First-principles data

With r²SCAN, we obtain for trigonal FeZr6Sb2 [P31m, #157] a density of states within about 0.4 eV of the Fermi level of 0.914 states/eV per atom. With HSEsol, we obtain for A15 SnTa3 a density of states within about 0.4 eV of the Fermi level of 0.818 states/eV per atom. With BEEF-vdW, we obtain for tetragonal Pt5ScP [P4/mmm, #123] a density of states within about 0.4 eV of the Fermi level of 0.253 states/eV per atom. Calculations on a tantalum dopant on a titanium site in tetragonal Mn3NbTi2 [P4/mmm, #123] (1 in 8) with rev-vdW-DF2 yield a density of states within about 0.4 eV of the Fermi level of 0.882 states/eV per atom, a spin polarisation near the Fermi level of -29.79 %, a net spin moment of the cell of 4.339 μB and a largest spin moment on one atom of 1.215 μB. With r2SCAN+SOC, we obtain for a neutral N vacancy (site 1 of 4) in Ti4NbCN4 [R3m] (40-atom cell) a density of states within about 0.4 eV of the Fermi level of 0.369 states/eV per atom. With mBEEF, we obtain for a neutral Sn vacancy in TiMoSn [I4/mmm] (30-atom cell) a density of states within about 0.4 eV of the Fermi level of 0.804 states/eV per atom. With PBEsol, we obtain for a neutral vacancy on the chromium sublattice (6-fold site) in tetragonal Cr5MgS8 [I-4m2, #119] (28-atom cell) a density of states within about 0.4 eV of the Fermi level of 0.321 states/eV per atom, a spin polarisation near the Fermi level of 95.33 %, a net spin moment of the cell of 26 μB and a largest spin moment on one atom of 2.941 μB. Calculations on a neutral bismuth-on-phosphorus antisite defect in monoclinic Sc4PAsBi2 [P2/m, #10] (32-atom cell) with HSE06 yield a density of states within about 0.4 eV of the Fermi level of 0.189 states/eV per atom.